{"formula": "(100)-oriented HfF4 surface", "case": "ligand transfer F* + SnCl4 → Cl* + SnFCl3, which hands Cl to a top Hf atom (originally bonded to 6 F), surface area of 1.52 nm² per cell", "xc": "RPBE//r2SCAN+rVV10", "remark": "r2SCAN+rVV10 missed its lab check on barriers; a higher saddle may lie on the way", "activation energy from the adsorbed state [eV]": 0.43, "transition state energy with respect to the separated reactants [eV]": 1.05, "reverse barrier from the adsorbed products [eV]": 0.02, "maximum energy climb along the path through desorption, from any state to a later one [eV]": 1.05}